First-principles data

[optB86b-vdW] 3L-WS2 in the AbA-BcB-CbC configuration, stacking written from the bottom layer up, anion sites capitalized (remark: not checked against measurements): a (constrained to the monolayer lattice constant a_ML) = 3.168 Å, binding energy per interface between layers = 25.15 meV/Å^2, potential step (top vacuum minus bottom vacuum) = -57.3 mV, OOP 2D polarization (positive when pointing up) = -0.507 pC/m